Simulation summary

formula; symmetry; case; expt.; theory; remark; result
Ta4GeSiN2; P-6m2; -; -; DFT (PBEsol); -; "min. optical phonon freq. at Γ (imag. as negative) 78.86 cm⁻¹; basal-plane resistivity due to electron-phonon scattering at 300 K 37.03 uOhm cm; 300 K lattice-scattering resistivity along c 29.25 uOhm cm; λ_ep 0.786; electronic mean free path ℓ at 300 K 3.899 nm"
NbZrS3Te; P3m1, trigonal; -; -; r2SCAN+D3(BJ); without LO-TO splitting; ω_max(Γ) 361 cm⁻¹
Cs2KMoBrF5; I4mm, tetragonal; -; -; r2SCAN+D3(BJ)-ATM; -; highest spin moment of any atom 1.955 μ_B
Nb2W3Mo4; P-3m1, trigonal; (0001) plane strained biaxially by -0.5%; -; r2SCAN meta-GGA; -; min. optical phonon freq. at Γ (imag. as negative) 118.4 cm⁻¹
InGaAlVAs4; Pm; +1.6% uniaxial strain along [100]; -; PBEsol+DMFT; -; "largest lasting magnetic moment of any d shell in the paramagnetic regime 2.216 μ_B; instantaneous d-shell moment (maximum over sites) 2.581 μ_B"
nickel trialuminide (NiAl3); C2/m, monoclinic; under uniaxial strain of +2% in the [100] direction; unstrained NiAl3 (Pnma): density 3.957 g/cm³ (X-ray); r2SCAN meta-GGA; -; "lattice constant a 9.065 angstrom; b-axis length 2.748 angstrom; lattice constant c 4.585 angstrom; volumetric mass density 4.170 g/cc; mean NN distance 2.566 angstrom; shortest bond length from Al to its first coordination sphere 2.537 angstrom"
Na2TaBiO6; R3; -1.6% biaxial strain in the (0001) plane; -; DFT (PBEsol); -; volume per atom 12.2 Å³/atom
Na2GeN2; I4/mmm, tetragonal; (100) plane strained biaxially by -0.75%; -; CHGNet 0.3.0 (machine-learned potential); -; min. optical phonon freq. at Γ (imag. as negative) -181.0 cm⁻¹
Sc2Zr2BiSb; I4mm; -; -; PET-OMat-S (machine-learned potential); -; "polycrystalline shear modulus in the Voigt-Reuss-Hill approximation 30.07 GPa; isotropic Young's modulus in the Voigt–Reuss–Hill (VRH) scheme 80.07 GPa; second-order elastic constant C11 106.2 GPa; second-order elastic constant C12 69.08 GPa; second-order elastic constant C13 56.09 GPa; second-order elastic constant C33 140.1 GPa"
Ga3AlP4; R3m; -0.8% uniaxial strain along [0001]; -; r2SCAN meta-GGA; -; "E_strain 0.813 meV per atom; longitudinal stress in uniaxial tension (+) or compression (−) -1.385 GPa"
CdAg; P4/nmm, tetragonal; -; CdAg (Pm-3m): formation enthalpy -10.9 kJ/mol (298 K); rev-vdW-DF2; -; formation energy from the elements -0.03 eV/atom
CaGa3Al; I4mm; on the lattice of BaGa3Al; -; AM05+SOC; -; density of states N(E) averaged over approximately E_F ± 0.2 eV 0.306 states/eV per atom
RbAuSe2; P4/mbm, tetragonal; -; -; r2SCAN meta-GGA; -; volume per atom 30.0 Å³/atom
Mg3STe2; P-3m1, trigonal; (10-10) plane strained biaxially by +1%; -; DFT (PBEsol); -; min. optical phonon freq. at Γ (imag. as negative) 63.66 cm⁻¹
SnGe2O6; Ima2, orthorhombic; same cell size and shape as SnSi2O6; -; rigid-ion Morse (force field); without LO-TO splitting; ω_max(Γ) 1082 cm⁻¹
K3ScCl6; R-3; -; -; DFT-LDA; -; volume per atom 27.6 Å³/atom